An O atom (bonded to 3 In and 1 Zn; 2.65 Å from the defect) at interstitial H (charge -1; as H on metal; nearest metals In at 1.8 Å, Zn at 2.1 Å, In at 2.6 Å, Zn at 2.8 Å and In at 3.0 Å) in amorphous InGaZnO_x (In/Ga/Zn molar ratio 4/1/1) was studied in r²SCAN (remark: such values missed their lab check; a learned potential made the glass; usually not the lowest form at this charge), where its ¹⁷O C_Q equals 2.06 MHz and its EFG tensor asymmetry equals 0.57.
Within LAK on r²SCAN geometries, an O atom (bonded to 1 In, 1 Ga and 1 Zn; 3.97 Å from the defect) at interstitial H (charge -1; as a hydroxyl; nearest metals Ga at 2.3 Å, Zn at 2.6 Å, In at 2.8 Å, In at 2.8 Å and Zn at 2.9 Å) in low-density a-InGaZnO4 (ρ = 5.53 g/cm³) (remark: such values missed their lab check; a learned potential made the glass; it may ionize in a larger cell; metals trap two of the electrons, and in HSE06 such forms are almost never as stable as charge +1; includes a lasting rearrangement of the glass) is found to have a ¹⁷O C_Q of 3.57 MHz.
An O atom (bonded to 2 In, 1 Ga and 1 Zn at 1.88 to 2.16 Å) in amorphous InGaZnO_x (In/Ga/Zn molar ratio 3/1/2) (defect-free, melt-quenched sample 2) was studied in LAK on r²SCAN geometries (remark: such values missed their lab check; a learned potential made the glass), where its ¹⁷O C_Q equals 2.81 MHz.
Within HSE06 on r²SCAN geometries, an O atom (bonded to 2 In and 1 Zn; to 3 In and 1 Zn without the defect; 3.77 Å from the defect) at interstitial H (charge -1; as H on metal; nearest metals Zn at 1.6 Å, Zn at 1.8 Å, In at 2.6 Å, In at 2.8 Å and Zn at 3.2 Å) in amorphous ternary oxide containing indium and zinc in a mole ratio of 1 to 1 (remark: such values missed their lab check; a learned potential made the glass; usually not the lowest form at this charge; includes a lasting rearrangement of the glass) is found to have a ¹⁷O C_Q of -3.57 MHz.
Within HSE06 on r²SCAN geometries, an O atom (bonded to 4 In; 3.02 Å from the defect) at interstitial H (charge -1; as H on metal; nearest metals In at 1.9 Å, In at 2.0 Å, In at 2.8 Å, In at 2.8 Å and In at 3.3 Å) in In2O3 (amorphous) (remark: such values missed their lab check; a learned potential made the glass; usually not the lowest form at this charge) is found to have a ¹⁷O C_Q of 2.38 MHz.
An O atom (bonded to 4 In at 2.12 to 2.24 Å) in amorphous In-Ga oxide (In:Ga = 3:1) (defect-free, quenched sample 2) was studied in r²SCAN (remark: such values missed their lab check; a learned potential made the glass), where its ¹⁷O C_Q equals -2.34 MHz and its EFG tensor asymmetry equals 0.46.
Within LAK on r²SCAN geometries, an O atom (bonded to 1 In and 2 Ga; to 2 In and 2 Ga without the defect; 1.80 Å from the defect) at an O vacancy (charge +2; the missing O was bonded to 1 In and 2 Ga; nearest metals Ga at 2.1 Å, In at 2.1 Å, Ga at 2.2 Å, Ga at 2.6 Å and Ga at 3.4 Å) in amorphous ternary oxide containing indium and gallium in a mole ratio of 1 to 2 (remark: such values missed their lab check; a learned potential made the glass; includes a lasting rearrangement of the glass) is found to have a ¹⁷O C_Q of 4.32 MHz.
An O atom (bonded to 1 In, 1 Ga and 1 Zn; 3.76 Å from the defect) at an O vacancy holding one H (charge +1; as H on metal; the missing O was bonded to 2 In, 1 Ga and 1 Zn; nearest metals In at 2.1 Å, In at 2.2 Å, Ga at 2.2 Å, Zn at 2.6 Å and Zn at 3.6 Å) in amorphous InGaZnO_x (In/Ga/Zn molar ratio 1/3/2) was studied in HSE06 on r²SCAN geometries (remark: such values missed their lab check; a learned potential made the glass), where its ¹⁷O C_Q equals 5.54 MHz.
An O atom (bonded to 2 In, 1 Ga and 1 Zn; 3.70 Å from the defect) at interstitial H (charge +1; as a hydroxyl; nearest metals Zn at 2.3 Å, Zn at 2.5 Å, In at 2.7 Å, Ga at 2.9 Å and Ga at 3.0 Å) in amorphous InGaZnO_x (In/Ga/Zn molar ratio 2/2/1) was studied in LAK on r²SCAN geometries (remark: such values missed their lab check; a learned potential made the glass; includes a lasting rearrangement of the glass), where its ¹⁷O C_Q equals -1.43 MHz.
Within r²SCAN, an O atom (bonded to 1 Ga and 2 Zn; 2.88 Å from the defect) at an O vacancy holding one H (charge +1; as H on metal; the missing O was bonded to 1 In, 1 Ga and 2 Zn; nearest metals Zn at 1.9 Å, Ga at 1.9 Å, In at 2.2 Å, Zn at 2.4 Å and In at 3.4 Å) in amorphous InGaZnO_x (In/Ga/Zn molar ratio 1/1/2) (remark: such values missed their lab check; a learned potential made the glass) is found to have a ¹⁷O C_Q of 4.68 MHz and an EFG tensor asymmetry of 0.72.
An O atom (bonded to 2 In, 1 Ga and 1 Zn at 1.86 to 2.29 Å) in amorphous InGaZnO_x (In/Ga/Zn molar ratio 3/1/1) (defect-free, melt-quenched sample 1) was studied in r²SCAN with semicore states (remark: such values missed their lab check; a learned potential made the glass; the sign means little, as η is near 1), where its ¹⁷O C_Q equals -3.09 MHz.
An O atom (bonded to 1 In and 2 Zn; 2.81 Å from the defect) at an O vacancy holding two H (charge +2; as one H on metal and a hydroxyl; the missing O was bonded to 3 In; nearest metals In at 2.0 Å, In at 2.3 Å, In at 2.6 Å, In at 2.9 Å and In at 3.3 Å) in amorphous InGaZnO_x (In/Ga/Zn molar ratio 5/1/6) was studied in r²SCAN (remark: such values missed their lab check; a learned potential made the glass; the sign means little, as η is near 1), where its ¹⁷O C_Q equals -3.10 MHz and its EFG tensor asymmetry equals 0.92.
An O atom (bonded to 4 In; 2.34 Å from the defect) at an O vacancy holding one H (charge -1; as H on metal; the missing O was bonded to 2 In and 1 Zn; nearest metals In at 1.7 Å, In at 2.1 Å, Zn at 2.1 Å, In at 3.4 Å and In at 3.5 Å) in amorphous InGaZnO_x (In/Ga/Zn molar ratio 4/2/3) was studied in LAK on r²SCAN geometries (remark: such values missed their lab check; a learned potential made the glass; metals trap two of the electrons, and in HSE06 such forms are almost never as stable as charge +1), where its ¹⁷O C_Q equals -1.57 MHz.
Within r²SCAN, an O atom (bonded to 2 Ga and 2 Zn at 1.86 to 2.06 Å) in amorphous ternary oxide containing gallium and zinc in a mole ratio of 2 to 1 (defect-free, melt-quenched sample 2) (remark: such values missed their lab check; a learned potential made the glass; the sign means little, as η is near 1) is found to have a ¹⁷O C_Q of -2.50 MHz and an EFG tensor asymmetry of 0.98.